First-principles data

According to PBEsol, CuInSiS<sub>4</sub> [I-4, #82] (-1% (001) biaxial strain) has a strain energy per atom of 0.583 meV/atom and an average in-plane stress (tensile positive) of -0.445 GPa.
According to PBEsol, ordered Mg<sub>0.5</sub>Hg<sub>0.25</sub>Zn<sub>0.25</sub>Te [Pmm2, #25] (+1.6% (100) biaxial strain) has a strain energy per atom of 3.521 meV/atom and an average in-plane stress (tensile positive) of 1.092 GPa.
According to BEEF-vdW, NaBrF<sub>2</sub> [P6<sub>3</sub>/mmc, #194] (-1.5% strain along the [0001] axis, no transverse cell relaxation) has a strain energy per atom of 1.343 meV/atom and a uniaxial stress (tension positive) of -1.151 GPa.
According to PBEsol, alpha-PbO2-type germanium dioxide [Pbcn, #60] (-0.75% (001) biaxial strain) has a strain energy per atom of 1.444 meV/atom and an average in-plane stress (tensile positive) of -3.380 GPa.
According to optB86b-vdW, ordered GeS<sub>0.2</sub>Se<sub>0.4</sub>Te<sub>0.4</sub> [R3m, #160] (+2% (0001) biaxial strain) has a strain energy per atom of 5.623 meV/atom and an average in-plane stress (tensile positive) of 1.847 GPa.
According to PBEsol, In<sub>3</sub>Ga<sub>3</sub>Sb<sub>2</sub>P<sub>4</sub> [Cm, #8] (-0.8% (001) biaxial strain) has a strain energy per atom of 1.142 meV/atom and an average in-plane stress (tensile positive) of -0.918 GPa.
According to r2SCAN, ordered BaMg<sub>0.5</sub>Cd<sub>0.5</sub>ZnSe<sub>3</sub> [C2/m, #12] (+1.6% (010) biaxial strain) has a strain energy per atom of 2.582 meV/atom and an average in-plane stress (tensile positive) of 0.969 GPa.
At the PBEsol level, Hg2Zn3S2Te3 [R3m] (-1% biaxial strain in the (10-10) plane) shows a strain energy per atom of 1.297 meV/atom and an average in-plane stress (tensile positive) of -0.811 GPa.
According to r2SCAN+rVV10, Sn2Ge3SeTe4 [R3m] (-1.6% biaxial strain in the (11-20) plane) has a strain energy per atom of 3.824 meV/atom and an average in-plane stress (tensile positive) of -1.418 GPa.
At the rVV10 level, α-arsenic telluride [C2/m, #12] (-4.5% uniaxial strain parallel to [001]) shows a strain energy per atom of 6.572 meV/atom and a uniaxial stress (tension positive) of -1.508 GPa.
According to r2SCAN, rock-salt SrO [Fm-3m] (-1.6% uniaxial strain along [111]) has a strain energy per atom of 1.880 meV/atom and a uniaxial stress (tension positive) of -2.158 GPa.
According to r2SCAN+D4, BaSr<sub>5</sub>SSe<sub>3</sub>Te<sub>2</sub> [Cm, #8] (-2.4% uniaxial strain parallel to [100]) has a strain energy per atom of 5.194 meV/atom and a uniaxial stress (tension positive) of -2.144 GPa.
At the LAK level, delafossite silver aluminate [R-3m, #166] (-1% (0001) biaxial strain) shows a strain energy per atom of 3.064 meV/atom and an average in-plane stress (tensile positive) of -4.022 GPa.
At the PET-MAD-S 1.6 (machine-learned potential) level, Cs2AuAs [Cmcm] (-0.75% biaxial strain in the (001) plane) shows a strain energy per atom of 0.516 meV/atom and an average in-plane stress (tensile positive) of -0.290 GPa.
According to MACE-MPA-0 (machine-learned potential), Al4GeO8 [C2/m] (+1% uniaxial strain along [100]) has a strain energy per atom of 0.446 meV/atom and a uniaxial stress (tension positive) of 1.487 GPa.
At the SevenNet-l3i5 (machine-learned potential) level, Cu2SiS3 [Cmc21] (+2% uniaxial strain along [100]) shows a strain energy per atom of 1.775 meV/atom and a uniaxial stress (tension positive) of 1.612 GPa.
At the r2SCAN+D3(BJ)-ATM level, ordered Cd<sub>0.75</sub>Zn<sub>0.25</sub>O [P-43m, #215] (+0.5% (110) biaxial strain) shows a strain energy per atom of 0.293 meV/atom and an average in-plane stress (tensile positive) of 0.635 GPa.
According to BEEF-vdW, CuIn<sub>2</sub>AsSe<sub>2</sub> [I-4m2, #119] (-1.5% (001) biaxial strain) has a strain energy per atom of 2.392 meV/atom and an average in-plane stress (tensile positive) of -0.920 GPa.
According to r2SCAN+SOC, CsRbTeF6 [P3] (+1% biaxial strain in the (0001) plane) has a strain energy per atom of 0.494 meV/atom and an average in-plane stress (tensile positive) of 0.423 GPa.
At the SevenNet-l3i5 (machine-learned potential) level, tantalum pentoxide [Cmmm, #65] (+1.6% (010) biaxial strain) shows a strain energy per atom of 10.52 meV/atom and an average in-plane stress (tensile positive) of 7.270 GPa.
At the r2SCAN level, InAl2P3 [I-4m2] (+1% biaxial strain in the (001) plane) shows a strain energy per atom of 1.649 meV/atom and an average in-plane stress (tensile positive) of 1.197 GPa.
According to PET-MAD-S 1.6 (machine-learned potential), TiWPtAl<sub>3</sub> [Amm2, #38] (-3% strain along the [010] axis, no transverse cell relaxation) has a strain energy per atom of 9.405 meV/atom and a uniaxial stress (tension positive) of -6.820 GPa.
At the PBEsol level, tetragonal barium molybdate (+0.75% (001) biaxial strain) shows a strain energy per atom of 0.593 meV/atom and an average in-plane stress (tensile positive) of 0.767 GPa.
At the r2SCAN level, CaAl2O4 [P21/m] (-1.6% biaxial strain in the (001) plane) shows a strain energy per atom of 7.086 meV/atom and an average in-plane stress (tensile positive) of -7.039 GPa.